First-principles data

At the r2SCAN meta-GGA level, WAgNa4O6 (#12) shows a largest atomic magnetic moment of 0.38 Bohr magnetons, a Js of 0.00 T and a FM stabilisation energy against the most favourable competing order of -49 meV per magnetic atom. According to r2SCAN+U, Cs2CoO3 (C2/m) has a theoretical bandgap energy of 1.22 eV.